monoclinic Ni6CuAl5 (space group C2/m), Fe_Ni (next to 7 Al, 1 Cu and 6 Ni), sublattice concentration 1/12 | r2SCAN meta-GGA | lattice parameter a: 7.038 angstrom | b-axis length: 11.98 angstrom | unit-cell edge length c: 3.989 angstrom | average distance from the dopant site to its 14 nearest neighbors: 2.624 angstrom | volume change per atom: -0.210 %
tetragonal V4WRu (space group P4/mmm) | vdW-DF3-opt1 | calculated E_gap: 0.00 eV